Calculated properties

formula	system	method	remark	result
short-circuited capacitor of tetragonal P4mm PbTiO<sub>3</sub>(001) with Rh-terminated RhAl(001) electrodes	16 cation planes thick, ending in TiO2 below and PbO above, CsCl-type RhAl strained to fit the film, abrupt single-domain model, polarized toward the top interface	PBEsol on r2SCAN+rVV10 geometries	the same calculation in HSE06 missed its lab check; the electrode is strained by up to 7.8%	Φ<sub>n</sub> (P pointing away from the interface) 0.80 eV; n-type Schottky barrier with polarisation pointing towards the interface 0.54 eV; Φ<sub>p</sub> (P pointing away from the interface) 0.88 eV; φ<sub>Bp</sub> at the interface where P points from the film into the electrode 1.14 eV
polar Pca2_1 Hf<sub>0.5</sub>Zr<sub>0.5</sub>O<sub>2</sub>(111) slab between the (0001) faces of two ruthenium electrodes shorted together	6 cation planes thick, ordered alloy, hcp Ru strained to fit the film, abrupt single-domain model, polarization counted from cubic fluorite, with Ta in place of all the outermost cations and 1/2 O added for each outermost cation at its top interface, polarized away from the top interface	LDA on r2SCAN+rVV10 geometries	the same calculation in HSE06 missed its lab check	Φ<sub>n</sub> (P pointing away from the interface) 1.00 eV; n-type Schottky barrier with polarisation pointing towards the interface 1.73 eV; Φ<sub>p</sub> (P pointing away from the interface) 2.98 eV; φ<sub>Bp</sub> at the interface where P points from the film into the electrode 2.25 eV
shorted parallel-plate capacitor made of (0001)-oriented WZ AlN and (111)-oriented, titanium-terminated TiN electrodes	single-domain film of 8 cation layers, sharp interfaces, rocksalt TiN electrodes strained to the film lattice	r2SCAN+rVV10	the same calculation in HSE06 missed its lab check; sensitive to spin	Φ<sub>n</sub> (P pointing away from the interface) 2.12 eV; n-type Schottky barrier with polarisation pointing towards the interface 2.49 eV; Φ<sub>p</sub> (P pointing away from the interface) 2.82 eV; φ<sub>Bp</sub> at the interface where P points from the film into the electrode 2.45 eV
T-phase (P4mm) PbZr<sub>0.5</sub>Ti<sub>0.5</sub>O<sub>3</sub> (001) layer between two grounded Ag (001) contacts	17 cation planes thick, ending in (Zr,Ti)O2, ordered alloy, fcc Ag strained to fit the film, abrupt single-domain model	TASK on r2SCAN+rVV10 geometries	the same calculation in HSE06 missed its lab check; sensitive to the k-mesh; a band edge is near the Fermi level in r2SCAN+rVV10, so carriers may spill into the film	Φ<sub>n</sub> (P pointing away from the interface) 2.08 eV; n-type Schottky barrier with polarisation pointing towards the interface 0.32 eV; Φ<sub>p</sub> (P pointing away from the interface) 1.34 eV; φ<sub>Bp</sub> at the interface where P points from the film into the electrode 3.11 eV
T-phase (P4mm) PbTiO<sub>3</sub> (001) layer between two grounded Pt (001) contacts	PbO-terminated film of 17 cation planes under -1% biaxial strain, fcc Pt electrodes coherently strained to the film, sharp interfaces, monodomain	HSE06 band edges on the r2SCAN+rVV10 line-up	this method missed its lab check	Φ<sub>n</sub> (P pointing away from the interface) 1.88 eV; n-type Schottky barrier with polarisation pointing towards the interface 1.46 eV; Φ<sub>p</sub> (P pointing away from the interface) 1.07 eV; φ<sub>Bp</sub> at the interface where P points from the film into the electrode 1.50 eV
polar Pca2_1 HfO<sub>2</sub>(001) slab between the (111) faces of two silver electrodes shorted together	film: 8 cation layers, single domain, electrodes: FCC Ag strained to film, interfaces: abrupt, polarization reference: cubic fluorite	r2SCAN+rVV10	the same calculation in HSE06 missed its lab check	Φ<sub>n</sub> (P pointing away from the interface) 2.62 eV; n-type Schottky barrier with polarisation pointing towards the interface 2.27 eV; Φ<sub>p</sub> (P pointing away from the interface) 2.33 eV; φ<sub>Bp</sub> at the interface where P points from the film into the electrode 2.68 eV
Hf<sub>0.5</sub>Zr<sub>0.5</sub>O<sub>2</sub>(100) thin-film capacitor (tetragonal P42/nmc phase, W(110) electrodes, short-circuited)	8 cation planes thick, ordered alloy, clamped to the polar phase's lattice, pseudocubic indices, fourfold axis in the plane along the polar phase's long axis, bcc W strained to fit the film, abrupt single-domain model	LDA on r2SCAN+rVV10 geometries	the same calculation in HSE06 missed its lab check	interfacial E<sub>C</sub> − E<sub>F</sub> (top and bottom average) 0.86 eV; E<sub>F</sub> − E<sub>VBM</sub> (mean of both interfaces) 3.34 eV
a shorted capacitor of wurtzite Al0.67Sc0.33N (0001) between Pt(111) electrodes	8 cation planes thick, ordered alloy with zigzag chains of the rarer cation, fcc Pt strained to fit the film, single domain, with 1 N added for each outermost cation at its top interface, polarized away from the top interface	spin-polarized r2SCAN+rVV10 on geometries relaxed without spin	the same calculation in HSE06 missed its lab check; an interface reacted	Φ<sub>n</sub> (P pointing away from the interface) 2.23 eV; n-type Schottky barrier with polarisation pointing towards the interface 2.13 eV; Φ<sub>p</sub> (P pointing away from the interface) 1.04 eV; φ<sub>Bp</sub> at the interface where P points from the film into the electrode 1.14 eV